{"compound": "Ru(0001) (P63/mmc) on top of Pd13Te3(111) (Fd-3m)", "method": "r2SCAN+rVV10", "work of separation [J/m²]": 3.39, "shortest distance across [Å]": 2.60, "contact potential [eV]": 0.59}
{"compound": "Sb2Se3(101) (Pnma) on top of CaF2(110) (Fm-3m)", "method": "r2SCAN+rVV10", "work of separation [J/m²]": 0.21, "shortest distance across [Å]": 2.90, "interface dipole [eV]": 0.18}
{"compound": "Au(111) on C(110) (diamond structure)", "method": "r2SCAN+rVV10", "spacing [Å]": 1.96}
{"compound": "WN/In2AsP(001) Schottky junction", "method": "r2SCAN", "interface energy [J/m²]": -1.20}
{"compound": "Zr3Cu4Si2/Si(110) Schottky junction", "method": "r2SCAN with HSE06 band edges", "remark": "this method failed its lab check", "electron barrier [eV]": 0.21, "hole barrier [eV]": 0.91}
{"compound": "MnSe(100) (Fm-3m) on top of Na3PaF8(001) (I4/mmm)", "method": "r2SCAN+rVV10", "work of separation [J/m²]": 0.32, "shortest distance across [Å]": 2.09, "interface dipole [eV]": 2.61}
{"compound": "Hf2Ga/GaAs(100) Schottky junction", "method": "r2SCAN with HSE06 band edges", "remark": "this method failed its lab check", "electron barrier [eV]": 0.58, "hole barrier [eV]": 0.64}
{"compound": "CdSiAs2(101) (I-42d) on top of InGaO3(11-20) (P63/mmc)", "method": "r2SCAN+rVV10", "work of separation [J/m²]": 0.68, "shortest distance across [Å]": 1.87, "interface dipole [eV]": 0.67}
{"compound": "TiSi(001)/Si(111) interface with B substituted for Si", "system": "1.95×10¹⁴ per cm²", "method": "r2SCAN", "remark": "another sort of site lies lower; the contact is strongly strained; a lone dopant may differ; an idealized interface; this method failed its lab check", "energy relative to the main interface site (as an interstitial, in the interior of TiSi) [eV]": 0.30, "energy relative to the main interface site (in place of Si, in the interior of TiSi) [eV]": 0.73}
{"compound": "amorphous Ga0.8Si0.2O1.6/4H-SiC gate stack", "method": "r2SCAN with hybrid band edges", "remark": "a learned potential made the glass; this method failed a lab check: barrier for electrons", "electron barrier [eV]": -0.458}
{"compound": "RhIn/SiGe(110) Schottky junction", "method": "r2SCAN", "interface energy [J/m²]": 0.18}
{"compound": "BN(110) (F-43m) with a Hf(10-10) (P63/mmc) overlayer", "method": "r2SCAN+rVV10 with HSE06 band edges", "remark": "this method failed a lab check: a barrier's change between two metals on one substrate", "electron barrier [eV]": 2.98, "hole barrier [eV]": 2.81}
{"compound": "substitutional Mo on the Ni site at the NiSi0.5Ge0.5(010)/Si0.5Ge0.5(001) interface", "system": "1.62×10¹⁴ per cm²", "method": "r2SCAN", "remark": "an idealized interface; this method failed its lab check", "energy relative to the main interface site (in place of Ni, in the second atomic layer of NiSi0.5Ge0.5) [eV]": 0.00, "energy relative to the main interface site (in place of Ni, in the third atomic layer of NiSi0.5Ge0.5) [eV]": 0.19, "energy relative to the main interface site (in place of Ni, in the interior of NiSi0.5Ge0.5) [eV]": 0.31}
{"compound": "CuInS2(110) (I-42d) on a Ga2AsP(112) (P-4m2) [zincblende (110)] substrate, fit 2", "method": "HSE06", "remark": "not checked against measurements", "valence offset (film less substrate) [eV]": -0.30, "conduction offset (film less substrate) [eV]": -0.87}
{"compound": "CdS(10-10) (P63mc) on top of Y2GeO5(10-1) (C2/c)", "method": "r2SCAN+rVV10", "work of separation [J/m²]": 0.72, "shortest distance across [Å]": 2.20, "interface dipole [eV]": 0.23}
{"compound": "amorphous ZrO2 with a W3Ti metal gate", "method": "r2SCAN", "remark": "a learned potential made the glass", "work function of the parted electrode [eV]": 3.869, "unrelaxed work of separation [J/m²]": 3.630}
{"compound": "Ti2AlC on α-Ga2O3(0001)", "method": "r2SCAN", "interface energy [J/m²]": -4.17}
{"compound": "Si0.84375Ge0.09375Sn0.0625/Si on Si0.75Ge0.25(110)", "method": "HSE06 with spin–orbit coupling", "electron barrier from the first layer into the second [eV]": -0.052, "hole barrier from the first layer into the second [eV]": 0.228, "theoretical first layer's gap [eV]": 0.876, "theoretical second layer's gap [eV]": 1.052}
{"compound": "amorphous HfO2 with a largely disordered Cr3Ba metal gate, interfacial oxygen 7 nm⁻²", "method": "r2SCAN", "remark": "a learned potential made the glass", "work function of the parted electrode [eV]": 2.617}
{"compound": "amorphous ZrO2 with a largely disordered Cu3Lu metal gate, interfacial oxygen 7 nm⁻²", "method": "r2SCAN with HSE06 band edges", "remark": "a learned potential made the glass; doubtful", "hole barrier [eV]": 4.053}
{"compound": "BP(110) (F-43m) on a MgTe(10-10) (P63mc) substrate", "method": "r2SCAN+rVV10 with HSE06 band edges", "valence offset (film less substrate) [eV]": 0.20, "conduction offset (film less substrate) [eV]": -0.96}
{"compound": "P21 Te2O5(001) on R-3m NaScO2(0001)", "method": "r2SCAN+rVV10 with HSE06 band edges", "valence offset (film less substrate) [eV]": 0.09, "conduction offset (film less substrate) [eV]": -2.36}
{"compound": "P-6m2 WC(11-20) on R-3c Ga2O3(0001)", "method": "r2SCAN+rVV10 with HSE06 band edges", "remark": "this method failed a lab check: a barrier's change between two metals on one substrate", "electron barrier [eV]": 1.12, "hole barrier [eV]": 3.52}
{"compound": "amorphous ZrO2 with a crystalline TaYN2 metal gate", "method": "r2SCAN with HSE06 band edges", "remark": "a learned potential made the glass; doubtful", "hole barrier [eV]": 4.127}
{"compound": "InP/In0.6875Al0.0625Ga0.25As heterostructure (substrate: InP(110))", "method": "HSE06 with spin–orbit coupling", "electron barrier from the first layer into the second [eV]": -0.279, "hole barrier from the first layer into the second [eV]": -0.474, "theoretical first layer's gap [eV]": 1.384, "theoretical second layer's gap [eV]": 0.631}
{"compound": "crystalline MoN on amorphous HfO2 with 7 O/nm² between them", "method": "r2SCAN with HSE06 band edges", "remark": "a learned potential made the glass; doubtful", "hole barrier [eV]": 2.68}
{"compound": "MoTe2(0001) (P63/mmc) on top of Te2O5(100) (P21)", "method": "r2SCAN+rVV10", "work of separation [J/m²]": 0.47, "shortest distance across [Å]": 1.88, "interface dipole [eV]": -2.62}
{"compound": "Cr(110)/BaF2(111) (fluorite structure) interface", "method": "r2SCAN+rVV10", "spacing [Å]": 1.88}
{"compound": "YPd3 on N-terminated diamond(110)", "method": "r2SCAN with HSE06 band edges", "remark": "this method failed its lab check", "electron barrier [eV]": 2.38, "hole barrier [eV]": 2.91}
{"compound": "HfSi(110) (Pnma) on top of Cu2HgGeS4(110) (I-42m)", "method": "r2SCAN+rVV10", "shortest distance across [Å]": 2.21, "interface dipole [eV]": -1.71}
{"compound": "amorphous Si0.8Sc0.2O1.9 on 4H-SiC", "method": "r2SCAN with hybrid band edges", "remark": "a learned potential made the glass", "hole barrier [eV]": 3.03}
{"compound": "Al0.375Ga0.625N/Al0.6875Ga0.3125N heterostructure (substrate: AlN(0001))", "method": "HSE06 with spin–orbit coupling", "electron barrier from the first layer into the second [eV]": 0.419, "theoretical first layer's gap [eV]": 4.133, "theoretical second layer's gap [eV]": 4.797}